Formula & System & Functional & Remark & Result \\
\hline
bare C54-TiSi2(001) & surface Ti atom (bonded to H and 8 Si, and to Si of the adsorbate; level with the adsorbate-free surface's top heavy atom) beside reacted SiH2I2 (split into SiH2 (on Si and Ti) and 2 × I (on Ti)), coverage 0.64 per nm² & RPBE ΔSCF on r2SCAN+rVV10 geometries & its lab check passed, but had no case like this; the thin slab distorts; the surface is metastable, as it has a lower form; other products may be lower & core-level Ti 2p3/2 binding-energy shift (relative to the substrate's own line) 0.46 eV \\
TiN(111), with a full layer of O in the places of the next N & surface Ti atom (bonded to 6 N; 3.4 Å below the surface's top heavy atom; one of 12 alike) & r2SCAN ΔSCF on r2SCAN+rVV10 geometries & its lab check passed, but had no case like this; an idealized termination & core-level Ti 2p3/2 binding-energy shift (relative to the substrate's own line) -0.08 eV; initial-state part of the Ti 2p3/2 shift (relative to the substrate's own line) -0.04 eV; final-state (screening) part of the Ti 2p3/2 shift (relative to the substrate's own line) -0.04 eV \\